When orthorhombic TaV2Si6 in C222 is calculated with DFT-HSE06, the calculated electronic band gap is 0.00 eV.

When monoclinic Ga4AlIn3As6Sb2 in Cm is calculated with N12, the calculated electronic band gap is 0.00 eV.

We ran DFT-HSE06 on the monoclinic CaYCuTe3(010) surface in P2_1/m (4.2 Å thick) and found that its calculated electronic band gap is 2.30 eV.

When the (001) surface of Ti3Ga2N in P4132 (5.1 Å film) is calculated with DFT-HSE06, the calculated electronic band gap is 0.00 eV.

When the orthorhombic CaMgNi2In4(010) surface in Amm2 (10.5 Å thick) is calculated with DFT-PBEsol, the calculated electronic band gap is 0.00 eV.

We ran DFT-HSE06 on tetragonal CaPdAgSi2 in I-4m2 and found that its calculated electronic band gap is 0.00 eV.

We ran DFT-HSE06 on the tetragonal W4Rh5Zn(101) surface in P4/mmm (10.9 Å thick) and found that its calculated electronic band gap is 0.00 eV.

We ran DFT-HSE06 on the orthorhombic Mg3Au2In(110) surface in Pmc2_1 (7.9 Å thick) and found that its calculated electronic band gap is 0.00 eV.

When the (010) surface of Ti2TaAl3 in Cmmm (5.9 Å film) is calculated with DFT-HSE06, the calculated electronic band gap is 0.00 eV.

We ran DFT-HSE06 on the monoclinic Y2ZnSn(010) surface in P2_1/m (6.3 Å thick) and found that its calculated electronic band gap is 0.00 eV.

We ran PBEsol+DMFT on MoGaO4 in I41md and found that its calculated electronic band gap is 0.36 eV.

When hexagonal Ca6Pd2Ge in P-62m is calculated with r2SCAN+SOC, the calculated electronic band gap is 0.00 eV.

We ran DFT-HSE06 on a (110) film of Hf3MoRu2 (thickness ≈ 11 Å, Fe substituted for the outermost Ru) and found that its calculated electronic band gap is 0.00 eV.

We ran HISS on the cubic CsVCl6(110) surface in F-43m (10.6 Å thick) and found that its calculated electronic band gap is 2.51 eV.

When the (100) surface of FeRhPd in P4/nmm (4.0 Å film) is calculated with DFT-HSE06, the calculated electronic band gap is 0.00 eV.

When orthorhombic RbScGaF7 in Amm2 is calculated with DFT-HSE06, the calculated electronic band gap is 7.28 eV.